When an In dopant on a Ge site (site 2 of 8) in monoclinic Ni5Co3Ge8 [Pm, No. 6] (1/16 substitution) is calculated with HSE12, the average DOS within approximately ±0.4 eV of the Fermi level is 0.168 states/eV per atom.